First-principles data

## fluorine adatom on molybdenum (110)
r2SCAN+rVV10 results
nearest-neighbor Mo distance at the saddle point of the minimum-barrier hop: 2.11 angstrom
hTS of the easiest hop (zero at the clean surface's outermost atom): 1.65 angstrom
net Bader charge at the saddle point of the lowest-energy hopping path: -0.74 e
absolute Hirshfeld spin moment of the adatom at the saddle point of the easiest hop: 0.00 μB

## lone gold adatom on otherwise adsorbate-free β-Mo₂N(001)
rev-vdW-DF2 results
shortest distance to an Mo atom at the most stable adsorption site: 2.83 angstrom
adatom height at the lowest-energy site, relative to the outermost atom of the clean surface: 1.62 angstrom
net Bader charge at the lowest-energy adsorption site: -0.55 e
unsigned Hirshfeld spin moment of the adatom in its ground-state adsorption site: 0.00 μB